{"compound": "polar orthorhombic (Pca21) Hf0.5Zr0.5O2", "system": "(011) thin film under -1% biaxial strain, one quasirandom Hf16Zr16O64 supercell", "method": "r2SCAN+rVV10", "effective number of nearest neighbors of Hf": 6.8, "mean bond length of hafnium atoms [Å]": 2.127, "effective number of nearest neighbors of Zr": 6.8, "mean bond length of zirconium atoms [Å]": 2.140, "effective number of nearest neighbors of O": 3.4, "mean bond length of oxygen atoms [Å]": 2.132}
{"compound": "t-phase (P42/nmc) Hf0.5Zr0.5O2 with Al and Si dopants on 12.5% and 6.25% of the cation sites and compensating vacancies on 3.12% of the O sublattice", "system": "no applied stress, one SQS realization with cell contents Hf13Zr13Al4Si2O62", "method": "DFT (LDA)", "remark": "the same calculation in r2SCAN+rVV10 missed its lab check; the polar phase is strongly distorted; the tetragonal cell is distorted, and is tetragonal only on average", "energy referenced to the polar Pca21 structure [meV per formula unit]": -98.3}